BaLaPd₂P₂ (space group P-3m1), pressure: 6 GPa / DFT (r2SCAN) / lowest optical phonon at the zone centre (negative if imaginary) 78.85 cm⁻¹
ZrW2B2 (space group I4/mmm) / hybrid DFT (HSE06) / density of states within about 0.2 eV of the Fermi level 0.263 states/eV per atom
PbCl₄ (lead tetrachloride) (space group I-42m) / sX-LDA / calculated smallest direct gap 2.671 eV
YRu₂Sb₂ (space group I4/mmm) / hybrid DFT (HSE06) / volume 21 Å³ per atom
GaAl4N5 (space group Imm2), -0.5% uniaxial strain along [100] / PET-OMAD-S (machine-learned potential) / volume 11 Å³ per atom
Sc2GeC (space group R3m) / MACE-MPA-0 (machine-learned potential) / shear modulus (Hill average) 57.47 GPa / Young's modulus (Hill average) 143.2 GPa / elastic constant C11 174.8 GPa / elastic constant C12 69.04 GPa / elastic constant C13 40.05 GPa / elastic constant C33 199.4 GPa
BaScAgTe₂Se (space group Cmcm) / SG4 / energy of mixing from BaScAgSe3 and BaScAgTe3 in the Cmcm structure -0.123 meV/atom
MgZn2S3 (space group I-4m2), at 3 GPa / B1WC / calculated band gap 3.7 eV